Calculated properties

formula; symmetry; case; functional; remark; result
near-interface V_Si in a SiO2/Si0.75Ge0.25(001) stack (Si0.75Ge0.25 strained to Si); -; 4.8 Å into the Si0.75Ge0.25 from interface 2, at a site bonded to 1 Ge + 3 Si, Fermi level at the VBM of Si0.75Ge0.25, against Si; HSE06; "one site in one model; a nearby site is lower; a lower state of another sort isn't counted; not checked against measurements"; "formation energy (charge +1) 3.56 eV; formation energy (charge 0) 3.40 eV; formation energy (charge -1) 3.92 eV"
Sc3SnB; Pm-3m; cell and coordinates from the r²SCAN meta-GGA; PBEsol; -; "ballistic conductance per area (across the (001) plane) 0.142 ×10¹⁵ S/m²; ballistic conductance per area (across the (110) plane) 0.141 ×10¹⁵ S/m²; ballistic conductance per area (across the (111) plane) 0.145 ×10¹⁵ S/m²"
amorphous Si3N4 with 4.3×10¹⁴ cm⁻² NH2 and 4.3×10¹⁴ cm⁻² NH; -; "reaction Mo(NMe2)4 → MoC8H24N4* (in which the surface's N-Si bond parts; Mo(NMe2)4 = tetrakis(dimethylamido)molybdenum), at a gas pressure of 10 Pa, in a 1.16 nm² simulation cell"; transition-state theory on ωB97M-V//r2SCAN+rVV10; "r2SCAN+rVV10 missed its lab check on sticking probabilities; a structure isn't fully relaxed; its edge-sharing tetrahedra may be unusually reactive; one patch of a glass that a learned potential made; other bonds change too; the adsorbed and transition states count from slightly different forms of the surface; the slab has a lower form; with estimated vibrations"; "log10 of the net rate per site in s⁻¹, ignoring competing reactions (150 °C) -8.9; log10 of the net rate per site in s⁻¹, ignoring competing reactions (250 °C) -7.8; log10 of the net rate per site in s⁻¹, ignoring competing reactions (350 °C) -7.0; log10 of the net rate per site in s⁻¹, ignoring competing reactions (450 °C) -6.5"
Sn_Al in Al3Ti(110) (Al-terminated, top-plane site); -; -; rev-vdW-DF2; -; "height of Sn above the clean surface's top atoms 0.24 Å; displacement of Sn from the lattice site 0.24 Å; distance from Sn to the nearest Al 2.80 Å; distance from Sn to the nearest Ti 2.94 Å; Bader charge of Sn -0.95 e; largest displacement of a host atom 0.09 Å"
Ru; Fm-3m; slip by 1/2[110] on (001); PBEsol on r2SCAN geometries; not checked against measurements; unstable stacking fault energy (relaxed only along the normal) 1445 mJ/m²
cyclo[CH2CH2CH2CH2CH2CH2CH2CH2]* + * → cyclo[CH2CH2CH2CH2CH2CH2CH2CH]* + H* over Ir(211); -; -; optB88-vdW//rev-vdW-DF2; not checked against measurements; reaction energy (each species adsorbed separately) -0.54 eV
211 MAX phase V2AlC; -; -; r2SCAN; not checked against measurements; share of the Fermi surface area (open sheets) 100 %
SnO2 (P42/mnm) with H on 1.04% of the O sites (5.7×10²⁰ cm⁻³); -; periodic array of neutral dopants, at the undoped r2SCAN lattice, no spin-orbit coupling; LAK on r2SCAN geometries; the same calculation in HSE06 missed its lab check; calculated change in the band gap on doping (between the host-like band edges) 0.115 eV
Mo3Al; Pm-3n; Mg on Mo's site; RPBE + defect scattering theory; not checked against measurements; residual resistivity in the dilute limit 41.7 μΩ cm per at.%
aqueous-phase complexation reaction Sn(OH)4(H2O)2 + C6H6O2 ⇌ Sn(C6H4O2)(OH)2(H2O)2 + 2 H2O; -; ligand, in any protonation state: catecholate; PBE0-D3(BJ)/SMD//B3LYP-D4 with no outer waters; not checked against measurements, and ωB97M-V/SMD's mean absolute error on binding constants is 8.1 log units; log10 of the equilibrium constant at 25 °C 5.4
amorphous InGaZnO_x (In/Ga/Zn molar ratio 1/3/6); -; O atom (bonded to 4 Zn at 1.92 to 2.14 Å), pristine, quenched model 4; LAK on r2SCAN geometries; "such values missed their lab check; a learned potential made the glass"; quadrupole coupling C_Q of ¹⁷O -1.30 MHz
reaction LaI2(g) + e⁻ → LaI(g) + I⁻(g); -; -; CCSD(T)//ωB97X-D3(BJ); "not checked against measurements; a ground state's spin is unsure"; thermochemical threshold energy at 0 K 0.74 eV
zinc blende Al0.83Sc0.17N with Y on 4.17% of the cation sites; -; stress-free, one quasi-random Al38Sc8Y2N48 cell; PBEsol; not checked against measurements; energy relative to the wurtzite phase 78.0 meV per formula unit
Σ9 (111)/(-1-15)[1-10] asymmetric tilt grain boundary in CsCl-type IrAl; -; -; LAK + Landauer transport; "the same calculation in r2SCAN missed its lab check on pure metals' clean boundaries; may not be converged"; "specific resistance 14.0 fΩ m²; mean electron reflection probability (incident from the (111) grain) 79.8 %; mean electron reflection probability (incident from the (-1-15) grain) 80.0 %; Landauer conductance per area 0.05710 ×10¹⁵ S/m²"
amorphous Al2O3 film surface with an areal OH density of 7.2/nm²; -; "reaction [C4H9O3P]H* + HfCl4 → [C4H9O3P]HfCl3* + HCl at a full inhibitor layer of butylphosphonic acid (bound by BuPO3H2 + OH* → PC4H10O3* + H2O; 5.4 per nm²), less one molecule per cell,, 1.11 nm² of surface per supercell"; ωB97M-V//r2SCAN+rVV10; "not checked against measurements; a chelated product may be lower; one patch of a glass that a learned potential made; the reference layer relaxed to a lower form; the slab has a lower form"; "reaction energy (from the separated reactants to the adsorbed products) -0.43 eV; reaction energy (from the separated reactants to the separated products) -0.28 eV"
amorphous In-Ga-Zn oxide (In:Ga:Zn = 4:2:3); -; In atom (bonded to 5 O at 2.08 to 2.23 Å), defect-free, quenched sample 2; LAK on r2SCAN geometries; "such values missed their lab check, which had only other elements; a learned potential made the glass"; quadrupole coupling C_Q of ¹¹⁵In -91 MHz
Cu(111) with an adatom; -; reaction Cu* + Hhfac(g) + PMe3(g) → Cu(hfac)(PMe3)(g) + 0.5 H2(g) at the added Cu atom (originally bonded to 3 Cu), 1.37 nm² cell; r2SCAN+rVV10; not checked against measurements; overall reaction energy per atom removed -1.02 eV
gas-phase reaction Cu(acac)(py) → Cu(acac) + pyridine; -; acac: acetylacetonato, py: pyridine; a collision-limit estimate on r2SCAN-D4//PBE0-D3(BJ); not checked against measurements; "log10 of an upper bound on the high-pressure rate constant in s⁻¹ (200 °C) 1.8; log10 of an upper bound on the high-pressure rate constant in s⁻¹ (300 °C) 4.7; log10 of an upper bound on the high-pressure rate constant in s⁻¹ (400 °C) 6.8"
amorphous InGaZnO_x (In/Ga/Zn molar ratio 2/1/3); -; "In atom (neighbours O at 2.10, 2.11, 2.12, 2.16 and 2.22 Å; nearest metal Ga at 3.08 Å; 2.45 Å from the defect) at an O vacancy (charge +1; the missing O was bonded to 2 In, 1 Ga and 1 Zn; nearest metals Ga at 1.8 Å, In at 2.3 Å, In at 2.4 Å, Zn at 2.5 Å and Ga at 3.2 Å)"; r2SCAN; "not checked against measurements; a learned potential made the glass; it may ionize in a larger cell; this method's Ga and In couplings were 30 to 70% too small in two measured radicals; the isotropic part lacks core polarization; this form is never the stable one in HSE06"; "isotropic ¹¹⁵In hyperfine coupling 267 MHz; principal ¹¹⁵In hyperfine value (smallest in size) 257 MHz; principal ¹¹⁵In hyperfine value (middle in size) 258 MHz; principal ¹¹⁵In hyperfine value (largest in size) 286 MHz"
Br_Se in free-standing monolayer 1T-HfSe2; -; -; HSE06; "depends on the cell's size; a lower bound, as the guest's own compounds aren't counted; not checked against measurements"; "formation energy when neutral (Hf-rich, with Br from solid Br) -2.05 eV; formation energy when neutral (Se-rich, with Br from solid Br) 0.28 eV"
first transition state in the aqueous cleavage of the Sn-O bond of Sn(CH3)(OH)2-OSn(OH)2CH3 (a cluster model of a tin-oxo resist) by HBr; -; "3 further explicit waters, etchant at 1 mol/L, its parts already together, a path on which the metal first binds the new group; at this point: Sn-Br forms"; B3LYP-D4/C-PCM; -; "Sn-O distance (bond to the leaving group) 2.075 Å; magnitude of the imaginary frequency 54 cm-1; Sn-Br distance (forming bond) 3.518 Å; angle between the forming bond and the bond to the leaving group 135 degrees"
bixbyite In2O3; Ia-3; Na on In's site, C2-symmetric In site, neutral, 1e20 defects/cm³; HSE06 (partly with r2SCAN force constants) + T-matrix and Boltzmann transport; the same calculation in r2SCAN missed its lab check; "mean phonon-defect scattering rate (0.5 THz) 0.079 ns⁻¹; mean phonon-defect scattering rate (1 THz) 1.3 ns⁻¹; mean phonon-defect scattering rate (1.5 THz) 6.9 ns⁻¹; mean phonon-defect scattering rate (2 THz) 25 ns⁻¹; mean phonon-defect scattering rate (3 THz) 68 ns⁻¹; mean phonon-defect scattering rate (4 THz) 92 ns⁻¹"
hydroxylated m-ZrO2(-111) with 4.5 bridging OH/nm²; -; reaction O-H* + Mo(NtBu)2(NMe2)2 → O-Mo(NtBu)2(NMe2)* + HNMe2 (Mo(NtBu)2(NMe2)2 = bis(tert-butylimido)bis(dimethylamido)molybdenum), 1.33 nm² of surface per supercell; r2SCAN+rVV10; -; length of the new Mo-O bond in the product 2.02 Å
perovskite-phase SrTiO3 with Sn occupying 4 of the Ti sites in 8 formula units; -; one quasi-random cell, stress-free, space group Cc; r2SCAN+rVV10; not checked against measurements; "effective coordination number of Ti 5.8; largest displacement of Ti from its ideal site 0.09 Å; mean bond length of Sn 2.040 Å; shortest bond of Sn 2.017 Å; effective coordination number of Sn 6; largest displacement of Sn from its ideal site 0.02 Å"
gaseous SiMeI; -; name: iodo(methyl)silicon; CCSD(T)//ωB97X-D3(BJ); not checked against measurements; "vertical ionization energy 8.66 eV; adiabatic ionization energy 8.31 eV; vertical electron affinity 0.98 eV; adiabatic electron affinity 1.20 eV; anion vertical detachment energy 1.29 eV"
the 180° domain wall on (100) in polar orthorhombic (Pca21) Hf0.5Zr0.5O2; -; with the tetragonal pattern kept and the polar layers in register, cations ordered in planes that alternate along c, at -3% biaxial strain across the polar axis; PBEsol; not checked against measurements; "wall energy 273.7 mJ/m²; barrier for the whole wall to move one step (with oxygen staying in its cation tetrahedron) 70.7 mJ/m²; change in polarization across the wall (with oxygen staying in its cation tetrahedron) 127.9 μC/cm²"
amorphous SiO2 with 4.1 OH per nm²; -; "reaction Ru(PhEt)(Et-chd) → Ru(PhEt)* + Et-chd (Ru(PhEt)(Et-chd) = (1-ethyl-1,4-cyclohexadiene)(ethylbenzene)ruthenium) at a full inhibitor layer of butylphosphonic acid (bound by BuPO3H2 + OH* → PC4H10O3* + H2O; 3.4 per nm²), less one molecule per cell,, 1.45 nm² cell, gas at 10 Pa"; transition-state theory on rev-vdW-DF2//r2SCAN+rVV10; "not checked against measurements; from a constrained structure, not a true saddle; one patch of a glass that a learned potential made; the constraint may raise the top; the slab has a lower form; the true top may be higher; with estimated vibrations"; log10 of the rate constant of the reaction from the adsorbed state in s⁻¹ (250 °C) -18.9
the reaction CHNH* → CNH* + H* on δ-Ni2Si(100); -; -; non-spin-polarized r2SCAN+rVV10//rev-vdW-DF2; "the same calculation in rev-vdW-DF2 missed its lab check; these minima needn't be the lowest"; "forward barrier from the local minimum just before the transition state 0.055 eV; reverse barrier from the local minimum just after the transition state 0.374 eV"
CH2CHCH2O(ads) → CH2CHCH2(ads) + O(ads) on the Rh(111) surface; -; -; rev-vdW-DF2; this method missed its lab check; activation barrier from the adsorbed reactant 0.71 eV
Si; Fd-3m; perfect 0° (screw) dislocation, Burgers vector 1/2⟨110⟩, line along ⟨110⟩, core structure: glide set, reconstructed with a double period, dipole array with cores 19 Å apart; dielectric-dependent r2SCAN hybrid on r2SCAN geometries; the same calculation in HSE06 missed its lab check; "highest filled level above the bulk valence band (with a bulk gap of 1.14 eV) 0.22 eV; lowest empty level above the bulk valence band (with a bulk gap of 1.14 eV) 0.93 eV"
aqueous [RuO4]⁻; -; tetrahedral, doublet; B3LYP-D4/C-PCM with no outer waters; -; highest harmonic wavenumber 906 cm-1
t-ZrO2:Ba (P42/nmc) with 3.12% Ba on the cation sublattice and 1.56% charge-compensating V_O on the O sublattice; -; in-plane lattice fixed to the polar phase's (001) plane at -3% biaxial strain, most stable orientation of this phase, one Zr31BaO63 special quasirandom structure; HSE06 on r2SCAN+rVV10 geometries; not checked against measurements; "highest filled level relative to the polar Pca21 film's (aligned at the anions) -0.07 eV; lowest empty level relative to the polar Pca21 film's (aligned at the anions) 0.18 eV"